Simulation summary

N12-SX run on monoclinic Hf4Te3Se in C2, #5 (remark: doubtful: it includes the strain energy of another functional's geometry) finished: formation energy referenced to the I41md phases of HfSe and HfTe = 43.32 meV/atom
r²SCAN run on Hf4TeSe3 in C2 finished: formation energy referenced to the I41md phases of HfSe and HfTe = 43.40 meV/atom